| Crystal | Space group | Functional | D(E) averaged from about 0.2 eV below to about 0.2 eV above E_F [states/eV per atom] |
|---|---|---|---|
| WSi | P213 | OFR2 | 0.569 |